DFT (r2SCAN) run on Li3GaTe4 (I-42m) (remark: doubtful: two programs disagree under PBEsol) finished: Li-site bond length averaged over the 4 nearest neighbours = 2.741 Å
hybrid DFT (HSE06) run on Li2CdGeS3Te (Cm) finished: Li-site bond length averaged over the 4 nearest neighbours = 2.502 Å
hybrid DFT (HSE06) run on LiFeBr2I2 (C2) finished: Li-site bond length averaged over the 4 nearest neighbours = 2.678 Å
hybrid DFT (HSE06) run on Li4CoSn2S7 (C2) finished: Li-site bond length averaged over the 4 nearest neighbours = 2.434 Å
hybrid DFT (HSE06) run on Li2CdGeS3Se (Cm) finished: Li-site bond length averaged over the 4 nearest neighbours = 2.443 Å
DFT (PBEsol) run on Li2GeSe3 (Cm) finished: Li-site bond length averaged over the 4 nearest neighbours = 2.566 Å